Computed values

clean Pt(111), one impact of a neutral 6.8 eV Xe atom, projectile launched 30° from the normal, aimed to miss one top-layer platinum atom by 1.38 Å and another by 1.69 Å, 0 K substrate, depths taken from the highest host atom, negative above it | r2SCAN molecular dynamics (remark: one trajectory, not a mean) | substrate kinetic energy E$_k$ at 1.3 fs 0.00 eV | substrate kinetic energy E$_k$ at 24 fs 0.00 eV | substrate kinetic energy E$_k$ at 44.4 fs 0.00 eV | substrate kinetic energy E$_k$ at 65 fs 0.00 eV | substrate kinetic energy E$_k$ at 86.4 fs 0.05 eV | substrate kinetic energy E$_k$ at 112.7 fs 0.99 eV
amorphous SiO2 with 1.4 free OH per nm², one impact of a neutral 50 eV Ar atom, incident at 75° from the normal, on a line that passes 1.57 Å from O 0.6 Å below the top and 1.87 Å from O 0.4 Å below the top, slab at 0 K, depths below the host's highest atom, negative above it | r2SCAN molecular dynamics (remark: one trajectory, not a mean; a learned potential made the glass) | substrate kinetic energy E$_k$ at 23.7 fs 1.44 eV | substrate kinetic energy E$_k$ at 26.4 fs 2.78 eV | substrate kinetic energy E$_k$ at 40.4 fs 4.29 eV | substrate kinetic energy E$_k$ at 54.6 fs 4.66 eV | substrate kinetic energy E$_k$ at 64 fs 4.60 eV | substrate kinetic energy E$_k$ at 78.1 fs 5.21 eV
clean W(100), one impact of a neutral 25 eV He atom, incidence along the surface normal, impact parameter 0.42 Å with respect to first-layer W and 1.76 Å with respect to W at 1.5 Å depth, surface temperature 0 K, depth counted downward from the top host atom | r2SCAN molecular dynamics (remark: one trajectory, not a mean) | substrate kinetic energy E$_k$ at 13 fs 1.51 eV | substrate kinetic energy E$_k$ at 15 fs 1.51 eV | substrate kinetic energy E$_k$ at 16.9 fs 1.50 eV | substrate kinetic energy E$_k$ at 20.8 fs 1.44 eV | substrate kinetic energy E$_k$ at 22.7 fs 1.39 eV | substrate kinetic energy E$_k$ at 62.9 fs 0.45 eV
clean Mo(110), one impact of a neutral 15 eV Ar atom, normal incidence, aimed 0.1 Å from the topmost Mo atom, impact parameters 0.10 Å to top-layer Mo and 1.47 Å to Mo lying 2.1 Å below the top, slab temperature 0 K, depth measured from the topmost host atom (negative above it) | r2SCAN molecular dynamics (remark: one trajectory, not a mean) | substrate kinetic energy E$_k$ at 69.6 fs 5.05 eV | substrate kinetic energy E$_k$ at 83.6 fs 4.93 eV | substrate kinetic energy E$_k$ at 124.3 fs 3.05 eV | substrate kinetic energy E$_k$ at 292.3 fs 3.92 eV